Relaxed structures from a DFT study of interstitial H near the interface of SiO2 on Si(001) (model 2)

They can include metastable forms and reference structures, such as a clean host or a free molecule. Learned potentials proposed many of the starting structures, and made any amorphous part.

A periodic cell (H7O84Si167, charge -1), relaxed in r2SCAN:
258
Lattice="12.1738 0 0 0 12.1738 0 0.0833 -0.0539 29.9199" pbc="T T T"
H 12.125 8.181 0.06
Si 9.07 6.956 0.209
Si 7.023 10.751 0.534
Si 4.095 5.246 0.664
O 7.856 7.949 0.654
Si 0.933 0.411 0.82
O 8.592 5.591 0.941
H 3.522 1.233 1.118
Si 10.053 3.013 1.079
O 3.847 6.796 1.058
Si 11.164 7.759 1.093
O 2.042 11.423 1.147
Si 4.908 1.76 1.219
Si 0.017 4.099 1.213
Si 10.908 11.645 1.256
Si 7.315 8.848 1.935
O 2.981 9.099 1.887
Si 6.144 0.053 2.212
Si 8.729 4.592 2.231
Si 1.128 2.338 2.296
Si 4.729 3.759 2.369
Si 3.535 7.649 2.416
Si 9.916 1.154 2.474
Si 12.05 6.067 2.463
Si 10.992 9.658 2.465
Si 2.51 10.564 2.458
Si 6.733 4.271 3.531
Si 5.586 7.999 3.501
Si 7.927 0.661 3.632
Si 9.029 9.188 3.618
Si 4.351 11.497 3.615
Si 2.952 3.002 3.681
Si 1.792 6.673 3.707
Si 10.269 5.456 3.82
Si 0.633 10.222 3.83
Si 11.64 1.814 3.872
Si 6.124 6.125 4.892
Si 3.674 1.162 4.976
Si 7.304 2.477 4.986
Si 9.637 7.348 5.043
Si 4.935 9.71 5.013
Si 8.489 10.993 5.015
Si 2.389 4.835 5.053
Si 0.044 12.107 5.129
Si 10.967 3.655 5.159
Si 1.217 8.428 5.17
Si 4.288 5.478 6.308
Si 1.89 0.561 6.419
Si 5.484 1.828 6.35
Si 9.106 3.031 6.426
Si 7.853 6.699 6.4
Si 11.498 7.883 6.436
Si 3.1 9.091 6.403
Si 6.702 10.357 6.402
Si 10.332 11.537 6.404
Si 0.613 4.267 6.487
Si 6.094 0.008 7.739
Si 4.879 3.657 7.718
Si 3.677 7.268 7.747
Si 9.735 1.191 7.762
Si 1.247 2.395 7.773
Si 8.498 4.87 7.764
Si 12.141 6.085 7.82
Si 7.277 8.527 7.766
Si 10.935 9.725 7.782
Si 2.479 10.917 7.775
Si 7.919 0.578 9.113
Si 11.58 1.773 9.12
Si 3.066 3.034 9.117
Si 6.685 4.246 9.127
Si 1.831 6.711 9.124
Si 5.463 7.914 9.132
Si 9.106 9.115 9.125
Si 0.618 10.329 9.116
Si 4.29 11.568 9.121
Si 10.316 5.456 9.155
Si 3.666 1.199 10.494
Si 7.287 2.384 10.467
Si 10.941 3.595 10.467
Si 2.441 4.87 10.46
Si 6.096 6.096 10.477
Si 9.724 7.312 10.492
Si 1.223 8.532 10.509
Si 4.87 9.753 10.491
Si 8.525 10.941 10.492
Si 12.192 12.129 10.513
Si 9.115 2.954 11.817
Si 0.599 4.244 11.791
Si 4.273 5.478 11.819
Si 6.696 10.362 11.846
Si 1.857 0.559 11.876
Si 5.484 1.786 11.869
Si 7.909 6.725 11.855
Si 11.542 7.934 11.856
Si 3.043 9.181 11.866
Si 10.36 11.497 11.873
Si 1.248 2.434 13.14
Si 8.498 4.819 13.095
Si 12.12 6.065 13.131
Si 3.687 7.331 13.143
Si 9.708 1.129 13.214
Si 4.904 3.652 13.178
Si 7.351 8.595 13.225
Si 10.977 9.714 13.326
Si 2.43 10.938 13.35
Si 6.035 12.12 13.268
Si 1.799 6.734 14.379
Si 11.597 1.787 14.451
Si 3.082 3.031 14.5
Si 6.74 4.26 14.534
Si 10.268 5.422 14.467
Si 5.516 7.952 14.515
Si 7.87 0.511 14.607
Si 9.136 9.158 14.712
Si 0.598 10.338 14.767
Si 4.268 11.492 14.751
Si 2.54 4.975 15.688
Si 10.966 3.592 15.777
Si 6.349 6.195 15.82
Si 7.398 2.438 15.86
Si 9.401 7.103 15.878
Si 12.147 0.135 16.018
Si 3.668 1.274 15.959
Si 1.156 8.342 15.976
Si 4.862 9.562 16.12
Si 8.488 10.977 16.167
O 7.865 6.645 16.441
Si 0.607 4.476 16.942
Si 4.217 6.023 17.031
Si 11.483 7.28 17.136
Si 5.561 1.978 17.201
Si 9.353 2.596 17.192
Si 10.103 0.268 17.26
Si 1.796 0.897 17.338
Si 3.21 8.216 17.291
O 12.123 5.845 17.601
Si 6.749 9.945 17.553
O 5.298 3.317 18.088
H 2.164 11.944 18.233
O 6.023 0.837 18.255
Si 1.448 2.983 18.496
O 11.329 8.075 18.536
O 9.143 3.371 18.648
Si 4.251 4.391 18.702
O 3 8.526 18.894
O 2.87 3.597 19.038
Si 6.022 11.597 19.027
O 9.897 10.158 19.183
O 8.835 7.838 19.437
Si 7.28 8.377 19.364
Si 10.489 11.646 19.42
O 6.253 7.106 19.494
Si 10.242 8.639 19.57
O 4.53 11.365 19.627
O 0.438 2.884 19.758
O 12.059 11.662 19.875
O 4.857 4.929 20.1
Si 8.899 3.211 20.249
O 7.066 11.691 20.268
O 7.892 1.976 20.494
Si 2.93 8.324 20.504
H 7.05 9.191 20.579
O 9.647 0.068 20.672
Si 5.374 6.355 20.655
O 2.327 0.032 20.798
O 1.435 7.893 20.933
Si 8.116 0.469 21.036
O 10.306 2.895 20.977
O 8.226 4.502 20.961
O 4.07 7.266 20.993
O 10.985 8.67 20.991
Si 3.649 11.269 20.977
Si 11.894 2.745 21.192
O 3.23 9.735 21.215
Si 0.753 12.095 21.189
Si 12.197 7.901 21.74
O 0.161 1.304 21.774
O 11.713 6.365 21.809
O 6.301 5.991 21.936
O 0.178 3.856 22.247
O 4.548 11.719 22.233
Si 7.34 4.789 22.306
O 0.676 10.977 22.322
H 7.923 0.361 22.483
O 6.575 3.414 22.738
Si 12.03 5.272 22.942
O 0.169 8.626 23.185
O 8.254 5.208 23.569
Si 12.223 10.194 23.577
O 4.956 1.578 23.749
O 1.181 5.774 23.703
Si 4.588 0.012 23.776
O 10.72 10.757 23.778
O 10.861 5.216 24.023
Si 6.114 2.639 24.088
O 3.126 11.924 24.422
H 9.491 7.776 24.45
Si 9.434 4.817 24.611
O 5.688 11.395 24.635
O 9.526 3.187 24.719
O 7.325 1.836 24.816
O 8.192 10.695 24.761
O 0.955 10.491 24.896
O 3.258 5.23 25.024
O 5.641 6.348 24.953
O 6.327 8.887 24.959
Si 9.726 11.101 25.007
O 5.495 3.738 25.088
O 9.68 0.553 25.199
Si 1.669 5.398 25.181
Si 6.731 10.399 25.345
Si 8.835 1.919 25.421
Si 4.768 5.103 25.501
Si 2.383 10.977 25.496
O 1.009 3.962 25.596
Si 6.075 7.601 25.88
O 3.318 9.71 25.868
O 9.205 5.406 26.103
O 1.281 6.609 26.19
O 10.31 10.243 26.238
O 2.924 2.432 26.598
O 0.463 1.548 26.819
Si 1.389 2.903 26.769
O 7.367 7.236 26.771
O 4.856 7.9 26.909
O 2.16 11.746 26.898
O 8.755 2.215 27.01
O 6.677 10.549 26.98
O 4.754 5.162 27.119
H 3.642 2.683 27.188
Si 8.296 6.022 27.281
Si 3.736 8.99 27.267
O 12.02 8.508 27.487
Si 1.088 7.433 27.572
Si 11.128 9.88 27.563
Si 0.911 0.225 27.68
O 7.327 4.812 27.801
O 2.427 8.293 27.912
O 12.022 11.201 27.883
O 5.439 2.922 28.087
O 1.125 3.701 28.136
Si 5.788 4.514 28.162
O 5.489 0.293 28.267
O 4.419 10.045 28.307
Si 5.829 10.867 28.349
O 9.29 0.149 28.494
Si 8.872 1.715 28.523
O 9.177 6.588 28.528
O 0.916 6.287 28.727
O 10.007 9.78 28.761
Si 5.861 1.672 29.041
O 1.28 0.752 29.173
O 7.456 1.804 29.297
Si 1.301 4.795 29.289
O 9.871 2.648 29.389
O 5.486 5.127 29.62
Si 9.394 11.088 29.577
O 2.873 4.72 29.742

A periodic cell (H7O84Si167, charge -1), relaxed in r2SCAN:
258
Lattice="12.1738 0 0 0 12.1738 0 0.0833 -0.0539 29.9199" pbc="T T T"
H 12.121 8.183 0.047
Si 9.067 6.941 0.201
Si 7.033 10.741 0.536
Si 4.096 5.248 0.654
O 7.849 7.924 0.658
Si 0.929 0.414 0.816
O 8.606 5.564 0.917
O 3.853 6.801 1.043
H 3.525 1.235 1.112
Si 10.059 3.01 1.124
Si 11.161 7.759 1.082
O 2.044 11.43 1.128
Si 4.912 1.76 1.215
Si 0.018 4.099 1.23
Si 10.91 11.647 1.268
Si 7.316 8.839 1.933
O 2.985 9.11 1.866
Si 6.148 0.054 2.206
Si 8.729 4.602 2.24
Si 1.132 2.34 2.298
Si 4.735 3.765 2.357
Si 3.536 7.659 2.398
Si 2.512 10.573 2.442
Si 9.919 1.148 2.496
Si 12.054 6.08 2.458
Si 10.993 9.656 2.462
Si 6.729 4.29 3.528
Si 5.581 8.013 3.493
Si 7.921 0.672 3.635
Si 9.027 9.2 3.613
Si 4.349 11.508 3.606
Si 2.956 3.019 3.672
Si 1.794 6.695 3.695
Si 10.27 5.48 3.816
Si 0.637 10.237 3.818
Si 11.647 1.824 3.879
Si 6.122 6.145 4.887
Si 3.675 1.179 4.966
Si 7.3 2.497 4.98
Si 2.388 4.858 5.039
Si 9.634 7.37 5.039
Si 4.935 9.729 5.006
Si 8.486 11.007 5.012
Si 10.966 3.675 5.149
Si 0.048 12.119 5.126
Si 1.222 8.449 5.159
Si 5.48 1.853 6.341
Si 4.284 5.505 6.298
Si 1.892 0.585 6.41
Si 9.101 3.061 6.412
Si 7.848 6.729 6.394
Si 11.497 7.916 6.42
Si 3.1 9.116 6.395
Si 6.697 10.381 6.397
Si 10.329 11.562 6.395
Si 0.611 4.297 6.472
Si 6.09 0.039 7.729
Si 9.728 1.223 7.744
Si 4.875 3.688 7.703
Si 3.676 7.297 7.738
Si 1.244 2.427 7.756
Si 8.493 4.902 7.752
Si 12.138 6.12 7.801
Si 7.273 8.556 7.76
Si 10.931 9.753 7.773
Si 2.481 10.945 7.765
Si 7.915 0.618 9.1
Si 11.57 1.818 9.095
Si 3.058 3.073 9.1
Si 6.679 4.285 9.111
Si 10.312 5.504 9.136
Si 1.824 6.747 9.108
Si 5.458 7.95 9.125
Si 9.1 9.151 9.117
Si 0.614 10.365 9.1
Si 4.286 11.604 9.111
Si 7.284 2.43 10.45
Si 10.941 3.649 10.439
Si 2.437 4.909 10.445
Si 12.176 0.001 10.48
Si 3.657 1.243 10.474
Si 6.095 6.134 10.467
Si 9.716 7.351 10.486
Si 1.216 8.568 10.491
Si 4.865 9.793 10.482
Si 8.517 10.98 10.479
Si 1.831 0.614 11.838
Si 5.476 1.831 11.845
Si 9.116 3.023 11.786
Si 0.593 4.295 11.774
Si 4.266 5.525 11.804
Si 11.535 7.982 11.843
Si 3.031 9.226 11.846
Si 6.688 10.41 11.835
Si 10.356 11.544 11.85
Si 7.897 6.772 11.852
Si 1.235 2.483 13.122
Si 8.492 4.87 13.095
Si 12.122 6.116 13.119
Si 3.695 7.385 13.127
Si 6.021 0.004 13.247
Si 9.706 1.197 13.16
Si 4.903 3.697 13.155
Si 7.34 8.646 13.219
Si 10.958 9.761 13.312
Si 2.396 10.999 13.299
Si 11.578 1.836 14.428
Si 1.804 6.797 14.359
Si 7.885 0.589 14.545
Si 3.076 3.083 14.472
Si 6.724 4.313 14.53
Si 10.269 5.491 14.458
Si 5.498 8.039 14.518
Si 9.112 9.242 14.707
Si 0.585 10.391 14.743
Si 4.218 11.538 14.691
Si 2.549 5.033 15.655
Si 7.383 2.473 15.842
Si 10.946 3.641 15.755
Si 6.357 6.268 15.8
Si 3.648 1.311 15.912
Si 9.399 7.184 15.873
Si 12.115 0.182 16.001
Si 1.179 8.405 15.965
Si 4.876 9.694 16.099
Si 8.396 11.069 16.119
O 7.894 6.631 16.395
Si 0.609 4.517 16.89
Si 4.227 6.095 16.997
Si 11.507 7.335 17.113
Si 10.059 0.297 17.234
Si 5.538 1.977 17.176
Si 9.334 2.64 17.183
Si 1.781 0.943 17.3
Si 3.253 8.291 17.283
O 12.125 5.881 17.549
Si 6.783 9.908 17.46
O 5.271 3.368 17.984
H 2.152 11.994 18.199
O 5.917 0.883 18.302
Si 1.444 3.034 18.45
O 11.434 8.094 18.543
O 9.113 3.429 18.641
Si 4.248 4.436 18.634
O 3.039 8.483 18.918
Si 6.01 11.55 18.912
O 2.863 3.654 18.998
O 9.938 10.136 19.141
Si 10.471 11.646 19.385
Si 10.387 8.67 19.6
O 4.532 11.279 19.579
O 0.423 2.966 19.715
O 9.091 7.722 19.731
O 12.041 11.682 19.866
O 4.896 4.92 20.032
O 6.504 7.081 20.069
Si 8.87 3.203 20.231
O 7.039 11.665 20.186
O 7.88 1.951 20.427
Si 2.99 8.28 20.523
O 9.618 0.034 20.651
Si 7.777 7.902 20.685
O 2.331 -0.026 20.762
Si 5.358 6.23 20.836
H 7.431 9.325 20.812
O 10.286 2.882 20.947
Si 3.67 11.228 20.93
Si 8.073 0.436 20.962
O 8.175 4.454 21.025
O 1.512 7.825 20.995
O 11.187 8.84 20.991
Si 11.882 2.775 21.139
O 4.068 7.187 21.063
O 3.273 9.694 21.243
Si 0.758 12.111 21.159
O 0.208 1.352 21.72
Si 0.104 7.943 21.767
O 11.653 6.454 21.855
H 8.122 7.346 22.01
O 0.118 3.903 22.208
O 6.055 5.635 22.184
O 4.546 11.733 22.194
H 7.863 0.335 22.412
Si 7.293 4.606 22.392
O 0.664 11.044 22.352
O 6.73 3.142 22.813
Si 11.973 5.3 22.927
O 0.22 8.648 23.232
O 8.19 5.126 23.646
Si 0.07 10.223 23.587
O 1.113 5.779 23.722
O 4.934 1.51 23.849
O 10.709 10.704 23.802
Si 4.58 12.121 23.75
O 10.779 5.226 23.996
Si 6.131 2.518 24.176
O 3.131 11.84 24.41
Si 9.408 4.709 24.627
O 5.696 11.316 24.583
O 9.519 3.092 24.722
O 8.205 10.601 24.764
O 0.935 10.511 24.936
O 7.298 1.731 24.996
O 3.23 5.16 24.972
O 5.583 6.334 24.964
O 6.331 8.832 24.956
Si 9.725 11.043 25.037
O 5.522 3.723 25.054
Si 1.651 5.378 25.174
O 9.677 0.477 25.286
Si 6.724 10.35 25.335
Si 8.84 1.849 25.493
Si 4.737 5.055 25.471
Si 2.384 10.95 25.518
O 0.962 3.961 25.607
Si 6.048 7.563 25.893
O 3.294 9.668 25.908
O 9.221 5.385 26.094
O 1.32 6.595 26.2
O 10.29 10.117 26.235
O 2.917 2.465 26.546
O 7.392 7.198 26.711
O 0.459 1.533 26.802
Si 1.375 2.895 26.762
O 2.181 11.75 26.909
O 4.875 7.887 26.959
O 6.662 10.519 26.966
O 8.844 2.235 27.058
O 4.712 5.116 27.091
H 3.616 2.616 27.191
Si 8.286 5.978 27.274
Si 3.737 8.967 27.308
O 12.036 8.479 27.492
Si 1.105 7.403 27.589
Si 11.137 9.846 27.572
Si 0.907 0.215 27.667
O 7.296 4.781 27.761
O 12.013 11.188 27.83
O 2.44 8.257 27.96
O 5.426 2.893 28.075
O 1.131 3.664 28.148
Si 5.755 4.487 28.137
O 5.508 0.276 28.263
O 4.421 10.037 28.33
Si 5.838 10.85 28.352
O 9.294 0.137 28.509
O 9.154 6.565 28.516
Si 8.895 1.707 28.564
O 0.899 6.252 28.727
O 10.026 9.77 28.776
Si 5.867 1.657 29.041
O 1.253 0.743 29.162
O 7.46 1.805 29.294
Si 1.296 4.765 29.298
O 9.883 2.636 29.437
O 5.471 5.124 29.586
Si 9.404 11.077 29.594
O 2.869 4.712 29.745

A periodic cell (H7O84Si167, charge +1), relaxed in r2SCAN:
258
Lattice="12.1738 0 0 0 12.1738 0 0.0833 -0.0539 29.9199" pbc="T T T"
H 12.119 8.184 0.049
Si 9.065 6.948 0.203
Si 7.029 10.735 0.539
Si 4.102 5.24 0.652
O 7.841 7.91 0.677
Si 0.93 0.403 0.82
O 8.625 5.55 0.89
O 3.86 6.789 1.047
H 3.522 1.223 1.095
Si 10.065 3.001 1.103
Si 11.163 7.753 1.085
O 2.042 11.416 1.132
Si 4.908 1.749 1.201
Si 0.027 4.09 1.226
Si 10.907 11.638 1.26
Si 7.312 8.833 1.948
O 2.987 9.095 1.873
Si 6.144 0.048 2.205
Si 8.736 4.592 2.221
Si 1.136 2.327 2.3
Si 4.738 3.75 2.353
Si 3.539 7.644 2.405
Si 2.512 10.558 2.446
Si 9.921 1.142 2.488
Si 12.056 6.067 2.459
Si 10.991 9.649 2.465
Si 6.737 4.273 3.522
Si 5.582 7.996 3.505
Si 7.926 0.657 3.633
Si 9.03 9.186 3.623
Si 4.35 11.492 3.61
Si 2.962 3 3.675
Si 1.797 6.674 3.7
Si 10.271 5.46 3.815
Si 0.637 10.218 3.824
Si 11.648 1.808 3.878
Si 6.129 6.122 4.893
Si 3.681 1.16 4.974
Si 7.308 2.478 4.984
Si 2.394 4.835 5.046
Si 9.639 7.348 5.045
Si 4.938 9.712 5.015
Si 8.491 10.991 5.018
Si 0.051 12.101 5.13
Si 10.971 3.656 5.154
Si 1.223 8.427 5.167
Si 5.49 1.828 6.348
Si 4.292 5.476 6.307
Si 1.897 0.56 6.418
Si 9.112 3.032 6.423
Si 7.856 6.699 6.403
Si 11.503 7.886 6.433
Si 3.104 9.092 6.404
Si 6.705 10.356 6.405
Si 10.336 11.537 6.404
Si 0.619 4.269 6.482
Si 6.099 0.01 7.739
Si 4.884 3.657 7.716
Si 3.683 7.27 7.745
Si 9.741 1.192 7.762
Si 1.252 2.397 7.77
Si 8.502 4.87 7.765
Si 12.146 6.087 7.817
Si 7.282 8.527 7.769
Si 10.94 9.726 7.783
Si 2.486 10.918 7.777
Si 7.924 0.581 9.114
Si 11.588 1.777 9.119
Si 3.07 3.036 9.116
Si 6.691 4.246 9.126
Si 1.836 6.714 9.122
Si 5.468 7.915 9.133
Si 9.112 9.117 9.128
Si 0.624 10.332 9.117
Si 4.297 11.57 9.123
Si 10.322 5.458 9.156
Si 3.672 1.203 10.494
Si 7.293 2.388 10.47
Si 10.948 3.597 10.467
Si 2.446 4.874 10.457
Si 6.104 6.097 10.477
Si 9.733 7.315 10.494
Si 1.231 8.535 10.509
Si 4.875 9.755 10.493
Si 8.531 10.943 10.496
Si 12.199 12.133 10.515
Si 9.122 2.958 11.819
Si 0.607 4.25 11.791
Si 4.278 5.482 11.817
Si 6.7 10.364 11.848
Si 1.865 0.565 11.878
Si 5.488 1.791 11.871
Si 7.916 6.728 11.854
Si 11.552 7.938 11.859
Si 3.05 9.186 11.87
Si 10.367 11.503 11.878
Si 1.256 2.442 13.142
Si 8.509 4.825 13.096
Si 12.134 6.07 13.137
Si 3.695 7.334 13.144
Si 9.715 1.135 13.22
Si 4.907 3.659 13.178
Si 7.357 8.596 13.226
Si 10.987 9.721 13.33
Si 6.038 12.124 13.268
Si 2.437 10.944 13.354
Si 1.814 6.736 14.388
Si 11.607 1.797 14.454
Si 3.088 3.038 14.506
Si 6.747 4.268 14.528
Si 10.279 5.431 14.47
Si 5.524 7.952 14.518
Si 7.868 0.517 14.608
Si 9.142 9.161 14.711
Si 0.607 10.349 14.773
Si 4.274 11.501 14.759
Si 2.549 4.977 15.705
Si 10.984 3.606 15.779
Si 6.368 6.198 15.824
Si 7.396 2.45 15.857
Si 9.411 7.112 15.881
Si 12.159 0.149 16.023
Si 3.672 1.285 15.97
Si 1.165 8.348 15.979
Si 4.862 9.56 16.123
Si 8.492 10.979 16.165
O 7.877 6.653 16.456
Si 0.614 4.494 16.964
Si 4.237 6.02 17.048
Si 11.495 7.294 17.139
Si 10.106 0.278 17.247
Si 5.568 1.986 17.209
Si 9.356 2.61 17.171
Si 3.217 8.213 17.293
Si 1.802 0.918 17.355
O 12.129 5.862 17.627
Si 6.747 9.946 17.56
O 5.303 3.299 18.148
O 6.047 0.831 18.242
H 2.163 11.966 18.253
Si 1.452 3.004 18.521
O 11.349 8.114 18.534
O 9.131 3.401 18.632
Si 4.257 4.385 18.726
O 3.034 8.506 18.916
Si 6.019 11.603 19.029
O 2.868 3.628 19.098
O 9.869 10.173 19.212
Si 7.316 8.411 19.381
Si 10.477 11.664 19.403
O 8.855 7.836 19.45
O 6.328 7.098 19.631
Si 10.255 8.658 19.562
O 4.517 11.39 19.622
O 0.427 2.908 19.781
O 12.045 11.658 19.872
Si 8.886 3.228 20.215
O 4.896 4.918 20.154
O 7.048 11.711 20.286
O 7.873 2.009 20.494
Si 2.916 8.357 20.514
O 9.64 0.118 20.648
Si 5.31 6.379 20.634
H 7.098 9.222 20.602
O 2.306 0.051 20.814
O 8.157 4.529 20.942
Si 8.109 0.495 21.026
O 10.275 2.97 20.993
O 1.437 7.905 20.956
O 10.977 8.673 20.998
Si 3.636 11.3 20.969
O 4.059 7.285 21.058
Si 11.866 2.754 21.199
O 3.23 9.758 21.224
Si 0.727 12.101 21.186
Si 12.19 7.905 21.739
O 0.105 1.3 21.771
O 11.706 6.366 21.802
O 6.217 5.954 22.108
O 4.545 11.742 22.222
O 0.149 3.842 22.287
Si 7.397 4.652 22.349
O 0.657 10.972 22.315
H 7.935 0.398 22.478
O 6.614 3.316 22.753
Si 12.02 5.275 22.938
H 5.913 6.309 22.992
O 0.126 8.615 23.198
O 8.244 5.188 23.601
Si 12.216 10.194 23.573
O 1.153 5.79 23.713
Si 4.573 -0.017 23.775
O 4.945 1.551 23.8
O 10.698 10.721 23.778
O 10.811 5.274 23.997
Si 6.118 2.578 24.131
O 3.114 11.896 24.413
Si 9.454 4.748 24.636
O 5.687 11.357 24.612
O 9.54 3.135 24.699
O 8.197 10.635 24.743
O 5.559 6.362 24.809
O 7.332 1.809 24.874
O 6.345 8.848 24.898
O 0.937 10.489 24.896
O 5.524 3.763 25.034
O 3.228 5.197 25.005
Si 9.721 11.066 25.02
O 9.677 0.507 25.236
Si 1.639 5.395 25.189
Si 6.726 10.368 25.329
Si 8.853 1.88 25.458
Si 4.736 5.083 25.468
Si 2.365 10.971 25.501
O 0.949 3.972 25.59
Si 6.029 7.577 25.824
O 3.293 9.699 25.87
O 9.223 5.418 26.084
O 1.283 6.612 26.194
O 10.286 10.14 26.215
O 2.921 2.54 26.503
O 7.34 7.144 26.646
O 0.454 1.549 26.806
Si 1.365 2.912 26.756
O 4.829 7.88 26.849
O 2.154 11.76 26.892
O 8.816 2.233 27.024
O 6.671 10.492 26.957
O 4.822 5.199 27.066
H 3.579 2.524 27.205
Si 8.278 5.986 27.277
Si 3.724 8.979 27.265
O 12.019 8.494 27.486
Si 1.087 7.42 27.591
Si 11.118 9.86 27.565
Si 0.89 0.225 27.671
O 7.339 4.759 27.779
O 11.992 11.203 27.819
O 2.43 8.276 27.923
O 5.416 2.904 28.052
O 1.125 3.686 28.135
Si 5.789 4.488 28.143
O 5.519 0.273 28.231
O 4.436 10.016 28.294
Si 5.846 10.844 28.346
O 9.274 0.141 28.492
Si 8.885 1.714 28.542
O 9.124 6.62 28.5
O 0.907 6.266 28.727
O 10.001 9.778 28.757
Si 5.858 1.658 29.02
O 1.257 0.738 29.163
O 7.449 1.828 29.267
Si 1.303 4.775 29.298
O 9.882 2.635 29.411
O 5.483 5.122 29.584
Si 9.39 11.085 29.587
O 2.884 4.715 29.72
